First-principles data

SevenNet-0+D3(BJ) (machine-learned potential) predicts that tetragonal N2ScY (space group #123) has an enthalpy of formation of -1.93 eV atom⁻¹. SevenNet-l3i5 (machine-learned potential) gives zircon-type scandium arsenate an enthalpy of formation of -2.23 eV atom⁻¹.